Formula & Space group & Case & Functional & Remark & Result \\
\hline
CoSi (cobalt monosilicide) & P2$_1$3 & N bound to the Si vacancy, Si vacancy creation plus N insertion beside 3 Co, chemical potentials set by N$_2$ gas and pure silicon & PBEsol on rescaled r2SCAN geometries & not checked against measurements & solution energy (without zero-point energy) 3.86 eV; solution energy (with zero-point energy from r2SCAN) 3.87 eV \\
Ti$_5$Si$_3$ (pentatitanium trisilicide) & P6$_3$/mcm & Mg-for-Si substitution & optB86b-vdW on r2SCAN geometries & not checked against measurements & solution energy (against bulk Mg and bulk Si) 3.52 eV \\
TaSi$_2$ (tantalum disilicide) & P6$_2$22 & K-for-Ta substitution, chemical-potential range limited by precipitation of the pure elements or by vacancies forming spontaneously, without other compounds as competing phases & RPBE on r2SCAN geometries & not checked against measurements & solution energy (Ta-rich, K from bulk K) 6.83 eV; solution energy (Si-rich, K from bulk K) 5.49 eV \\
WN (tungsten mononitride) & Pm-3m & Cl bound to the N vacancy, 4 W and 8 N around the Cl atom, energy to form the vacancy counted, Cl$_2$ gas as the Cl source, removed N placed in a pure N reservoir & r2SCAN+rVV10 on rescaled r2SCAN geometries & not checked against measurements & solution energy (without zero-point energy) 2.95 eV; solution energy (with zero-point energy from r2SCAN) 3.00 eV \\
NbAl$_3$ (niobium trialuminide) & I4/mmm & Zn-for-Nb substitution & optB86b-vdW on r2SCAN geometries & not checked against measurements & solution energy (against bulk Zn and bulk Nb) 2.87 eV \\
TiSi & Pnma & interstitial Mg & optB86b-vdW on r2SCAN geometries & not checked against measurements; it pushes an atom of Si off its site & solution energy (against bulk Mg) 5.42 eV \\
Re (rhenium) & P6$_3$/mmc & substitutional Zn atom & optB86b-vdW on r2SCAN geometries & not checked against measurements & solution energy (against bulk Zn) 0.81 eV \\
Nb$_2$N (diniobium nitride) & P-31m & Hf-for-Nb substitution & PBEsol on r2SCAN geometries & not checked against measurements & solution energy (against bulk Hf and bulk Nb) -0.57 eV \\
Pd$_2$Si (palladium silicide) & P-62m & Li-for-Si substitution, most stable of the symmetry-inequivalent sites & DFT (r2SCAN) & not checked against measurements & solution energy (against bulk Li and bulk Si) 0.64 eV \\
TaN & P-6m2 & Bi on Ta's site & DFT (r2SCAN) & not checked against measurements & solution energy (against bulk Bi and bulk Ta) 7.45 eV \\
MoP (molybdenum phosphide) & P-6m2 & Rh-for-P substitution & optB86b-vdW on r2SCAN geometries & not checked against measurements & solution energy (against bulk Rh and bulk P) 3.48 eV \\
NiSi$_2$ (nickel disilicide) & Fm-3m & Ti-for-Si substitution, chemical-potential range limited by precipitation of the pure elements or by vacancies forming spontaneously, without other compounds as competing phases & PBEsol on r2SCAN geometries & not checked against measurements & solution energy (Ni-rich, Ti from bulk Ti) -1.08 eV; solution energy (Si-rich, Ti from bulk Ti) -0.40 eV \\
Hf (hafnium) & P6$_3$/mmc & substitutional Na atom & PBEsol on r2SCAN geometries & not checked against measurements & solution energy (against bulk Na) 1.88 eV \\
an extra Co atom in amorphous WO3 & - & charge +3, Fermi level at mid-gap, mean over cells' lowest sites & HSE06 on r2SCAN geometries & not checked against measurements; a learned potential made the glass; the glass settled further in some cells & solution energy (against a free Co atom) -7.09 eV \\
W2N & I41/amd & Ni on W's site & optB86b-vdW on r2SCAN geometries & not checked against measurements; the host's order may not be its lowest & solution energy (against bulk Ni and bulk W) 0.14 eV \\
RhSi (rhodium silicide) & Pnma & I bound to the Si vacancy, 6 Rh and 4 Si around the I atom, energy to form the vacancy counted, I2 gas as the I source, removed Si placed in a pure Si reservoir & DFT (r2SCAN) & not checked against measurements & solution energy (without zero-point energy) 3.71 eV; solution energy (with zero-point energy) 3.74 eV \\
Ta$_4$N$_5$ & I4/m & H bound to the N vacancy, symmetry-distinct N site of lowest energy, H–Ta coordination number 5, vacancy creation included, H$_2$ gas and elemental N as reservoirs & PBEsol on rescaled r2SCAN geometries & not checked against measurements & solution energy (without zero-point energy) 2.66 eV; solution energy (with zero-point energy from r2SCAN) 2.70 eV \\
amorphous SiOₓ with x = 1.75 (modelled as Si40O70) & - & one NH3 molecule, at one cell's lowest site, centred 2.29 Å from the nearest atom of the undisturbed glass, closest contact H to O 1.94 Å & PBE0-D3(BJ) on r2SCAN+rVV10 geometries & not checked against measurements; the glass is a bond-switching model & solution energy (from the free gas, negative if bound) -0.63 eV \\
VN & P-6m2 & Fe on N's site & RPBE on r2SCAN geometries & not checked against measurements & solution energy (against bulk Fe and N2) 7.07 eV \\